Calculated properties

Task: estimate the VASP (PBEsol with hybrid band edges) result for a crystal of SnO with lithium doping of 10^15.8 per cm³, thermally annealed at 275 °C following 400 °C growth at anion share 1 under hydrogen at 10^−2.5 bar (remark: hydrogen from H2 or its compound with the anion, whichever gives it the lower chemical potential; an upper limit).
Answer: log10 of the compensating charge per cm³ 12